Calculated properties

Calculations on tetragonal LaZn₂PN₄ (space group I-42m) with r2SCAN meta-GGA yield a 3p orbital population per P atom (occupied states) of 1.2, a centre of gravity of the occupied P 3p states with respect to the top of the valence band of -5.42 eV, a 2p orbital population per N atom (occupied states) of 4.4 and a centre of gravity of the occupied N 2p states with respect to the top of the valence band of -3.20 eV.
Calculations on monoclinic Li₅VO₄F (space group Cc) with r2SCAN+U yield a 3d orbital population per V atom (occupied states) of 3.1, a centre of gravity of the occupied V 3d states with respect to the top of the valence band of -4.16 eV, a 2p orbital population per O atom (occupied states) of 5.2, a centre of gravity of the occupied O 2p states with respect to the top of the valence band of -4.19 eV, a 2p orbital population per F atom (occupied states) of 5.8 and a centre of gravity of the occupied F 2p states with respect to the top of the valence band of -6.50 eV.
With r2SCAN meta-GGA, we obtain for triclinic Ag₂S₂O₇ (silver pyrosulfate) (space group P-1) a 4d orbital population per Ag atom (occupied states) of 9.9, a centre of gravity of the occupied Ag 4d states with respect to the top of the valence band of -1.08 eV, a 3p orbital population per S atom (occupied states) of 1.1, a centre of gravity of the occupied S 3p states with respect to the top of the valence band of -7.04 eV, a 2p orbital population per O atom (occupied states) of 4.7 and a centre of gravity of the occupied O 2p states with respect to the top of the valence band of -4.28 eV.
Calculations on monoclinic Cd₂PtPuO₆ (space group C2/m) with r2SCAN+U yield a 5f orbital population per Pu atom (occupied states) of 4.9, a centroid of the occupied Pu 5f PDOS (EF = 0) of -2.03 eV, a 2p orbital population per O atom (occupied states) of 4.8 and a centroid of the occupied O 2p PDOS (EF = 0) of -3.66 eV.
Calculations on tetragonal MnRh₄CuAl₂ (space group P4/mmm) with r2SCAN meta-GGA yield a 3d orbital population per Mn atom (occupied states) of 5.5, a centroid of the occupied Mn 3d PDOS (EF = 0) of -2.87 eV, a 4d orbital population per Rh atom (occupied states) of 8.5, a centroid of the occupied Rh 4d PDOS (EF = 0) of -2.66 eV, a 3d orbital population per Cu atom (occupied states) of 9.7 and a centroid of the occupied Cu 3d PDOS (EF = 0) of -2.37 eV.
Calculations on monoclinic La₆ZnSe₅ (space group C2/m) with r2SCAN+rVV10 yield a 5d orbital population per La atom (occupied states) of 2.2, a centroid of the occupied La 5d PDOS (EF = 0) of -2.66 eV, a 4f orbital population per La atom (occupied states) of 0.2, a centroid of the occupied La 4f PDOS (EF = 0) of -2.30 eV, a 3d orbital population per Zn atom (occupied states) of 9.9 and a centroid of the occupied Zn 3d PDOS (EF = 0) of -7.07 eV.
With r2SCAN+U, we obtain for monoclinic TiNbO₄ (space group C2/m) a 3d orbital population per Ti atom (occupied states) of 2.1, a centre of gravity of the occupied Ti 3d states with respect to the top of the valence band of -3.72 eV, a 4d orbital population per Nb atom (occupied states) of 2.5, a centre of gravity of the occupied Nb 4d states with respect to the top of the valence band of -6.39 eV, a 2p orbital population per O atom (occupied states) of 4.9 and a centre of gravity of the occupied O 2p states with respect to the top of the valence band of -5.20 eV.
Calculations on rhombohedral CaSn(H₂PO₂)₆ (space group R-3) with r2SCAN+rVV10 yield a 5s orbital population per Sn atom (occupied states) of 0.6, a centre of gravity of the occupied Sn 5s states with respect to the top of the valence band of -7.88 eV, a 5p orbital population per Sn atom (occupied states) of 1.0, a centre of gravity of the occupied Sn 5p states with respect to the top of the valence band of -5.37 eV, a 1s orbital population per H atom (occupied states) of 1.0 and a centre of gravity of the occupied H 1s states with respect to the top of the valence band of -3.97 eV.
With r2SCAN meta-GGA, we obtain for orthorhombic La₃PtCu₃ (space group Imm2) a 5d orbital population per La atom (occupied states) of 2.2, a centroid of the occupied La 5d PDOS (EF = 0) of -2.07 eV, a 4f orbital population per La atom (occupied states) of 0.2, a centroid of the occupied La 4f PDOS (EF = 0) of -2.03 eV, a 5d orbital population per Pt atom (occupied states) of 9.0 and a centroid of the occupied Pt 5d PDOS (EF = 0) of -3.56 eV.
With r2SCAN+rVV10, we obtain for C2H18MgN2O12S2 (space group P-1) a 3p orbital population per S atom (occupied states) of 1.2, a centre of gravity of the occupied S 3p states with respect to the top of the valence band of -5.68 eV, a 2p orbital population per O atom (occupied states) of 5.0 and a centre of gravity of the occupied O 2p states with respect to the top of the valence band of -2.86 eV.
Calculations on BiFeO3 (space group C2/m) with r2SCAN+U yield a 2p orbital population per O atom (occupied states) of 5.1 and a centre of gravity of the occupied O 2p states with respect to the top of the valence band of -2.70 eV.
With r2SCAN meta-GGA, we obtain for tetragonal Fe₅Zn₂Ga (space group I4/mmm) a 4p orbital population per Ga atom (occupied states) of 2.8 and a centroid of the occupied Ga 4p PDOS (EF = 0) of -3.97 eV.